Computed values

monoclinic copper metagermanate [C2/m, no. 12] by EV93 (remark: not the ground state) -> mean electron mass 2.20 m_e
rhombohedral Ba2SrRuO6 [R-3, no. 148], F atom occupying an O lattice site (FO), sublattice concentration 1/18 by DFT (LDA) (remark: not the ground state) -> density of states within about 0.4 eV of the Fermi level 0.425 states/eV per atom, spin polarisation near the Fermi level 51.84 %, net spin moment of the cell 6.386 μB, largest spin moment on one atom 1.397 μB
tetragonal Hf3ZrMn2 [P4/mmm, no. 123], neutral Zr vacancy (VZr), 24-atom cell, chemical potentials of the pure elements by DFT-r2SCAN (remark: doubtful) -> defect formation energy 2.1 eV
Ge10SiC [Cm], neutral Ge vacancy (site 2 of 10), 36-atom cell by GFN1-xTB (tight binding) (remark: doubtful: the average over energy may be far from the value at the Fermi level itself, and can even change the other way) -> density of states within about 0.4 eV of the Fermi level 0.212 states/eV per atom
tetragonal barium aluminum sulfide [P4/nbm, no. 125] by HISS+SOC -> calculated band gap 5.4 eV; vs measured: BaAl2S4 (cubic, Pa-3): band gap 4.1 eV
monoclinic MgPbBr4 [P2/m, no. 10] by r²SCAN+D3(BJ) -> energy of formation -1.5 eV/atom
tetragonal HfTaN [P4/nmm, no. 129], (100) face, 8.2-Å-thick slab by vdW-DF-cx -> work function 2.9 eV
YAgSTe [P21] by DFT-r2SCAN -> elastic Debye temperature 240.6 K
HfTi2N3 [P-1], neutral H interstitial, 24-atom cell by DFT-r2SCAN -> largest shift of a host atom 0.160 Å
tetragonal La2PdGa10 [I4/mmm, no. 139] by DFT-PBEsol -> volume 19 Å³/atom
rhombohedral FeCo4Ga3 [R-3m, no. 166], neutral Fe vacancy (VFe), periodic cell with 32 atoms by PBEsol+DMFT -> largest lasting moment of a d shell in the paramagnet 2.541 μB, largest instantaneous moment of a d shell 2.753 μB
orthorhombic In7As5Sb2 [Immm, no. 71], neutral Sb vacancy (VSb), periodic cell with 28 atoms by r²SCAN+SOC -> density of states within about 0.4 eV of the Fermi level 0.385 states/eV per atom